DFT results

MACE-MPA-0 (machine-learned potential) gives InAl<sub>2</sub>NP<sub>2</sub> (space group I-4m2, #119) (uniaxial [001] strain of -3%) an E<sub>strained</sub> − E<sub>unstrained</sub> of 3.385 meV per atom and a uniaxial stress (tension positive) of -2.018 GPa.
SevenNet-0 (machine-learned potential) predicts that NbGa (space group Cmcm, #63) (under biaxial strain of -1.5% in the (010) plane, other dimensions fixed) has an E<sub>strained</sub> − E<sub>unstrained</sub> of 8.447 meV per atom and an average in-plane normal stress (+ tensile, − compressive) of -5.609 GPa.
OFR2 predicts that LaCu2InO4 (space group P-3m1) (+3% biaxial strain in the (0001) plane) has an E<sub>strained</sub> − E<sub>unstrained</sub> of 12.10 meV per atom and an average in-plane normal stress (+ tensile, − compressive) of 4.327 GPa.
LAK predicts that Al<sub>5</sub>PSb<sub>4</sub> (space group I-4, #82) (under biaxial strain of +2.4% in the (001) plane, other dimensions fixed) has an E<sub>strained</sub> − E<sub>unstrained</sub> of 13.06 meV per atom and an average in-plane normal stress (+ tensile, − compressive) of 2.907 GPa.